Computed values

Within r²SCAN+rVV10, an anatase-based superlattice with TiO2 and HfO2 layers parallel to the (100) plane (alternating 3 and 1 cation layers, stress-free, space group P21/m) (remark: not checked against measurements) is found to have a share of O in the valence band edge of 0.97 and a share of Ti in the conduction band edge of 0.97. rock-salt SrO with 4 Mg for Sr in 16 formula units (one quasi-random cell, stress-free, space group P1) was studied in r²SCAN+rVV10 (remark: not checked against measurements), where its share of O in the valence band edge equals 0.92, its share of Sr in the valence band edge equals 0.08, its share of Sr in the conduction band edge equals 0.57, its share of O in the conduction band edge equals 0.28 and its share of Mg in the conduction band edge equals 0.15.